Computed values

| compound | theory | relative energy (starting structure = 0) [eV] |
|---|---|---|
| Si: silicon with 3 O and 1 Si added, structure 60aca4 | r²SCAN | -0.50 |